Within DFT-PBE, NiSnSe (P2_13) (-1% biaxial strain in the (111) plane) is found to have a volume of 18.8 Å³/atom.

W4Mo3 (C2/m) was studied in DFT-PBEsol, where its volume equals 15.6 Å³/atom.

Ta2CN (P-6m2) was studied in DFT-r2SCAN, where its volume equals 11.1 Å³/atom.

Within vdW-DF2, NbPCl (P3m1) is found to have a volume of 24.0 Å³/atom.